Formula, Case, Theory, Remark, Fermi level above the amorphous InGa3Zn2O8 VBM at which charge states 0 and -1 have equal formation energy [eV]
carbon substituting for oxygen together with added hydrogen near the amorphous HfO2/amorphous InGa3Zn2O8 interface, "in the amorphous HfO2, 0.1 Å away from interface 1", HISS, one site in one model; a metastable level in HSE06; the glass itself may hold the carrier; the same calculation in HSE06 missed its lab check, 3.79